Calculations on AuAgSn [R3m, #160] with PET-OMAD-S (machine-learned potential) yield a lowest optical phonon at the zone centre (negative if imaginary) of 66.39 cm⁻¹.